First-principles data

Na8Ag2Hg2S7 [#42]
functional: DFT-r2SCAN
computed band gap Eg: 1.1 eV

In2Te3 [#9]
functional: DFT-HSE06
computed band gap Eg: 1.4 eV
experiment: In2Te3 (sphalerite, high-temperature, F-43m): band gap = 1.0 eV (298 K, approximate)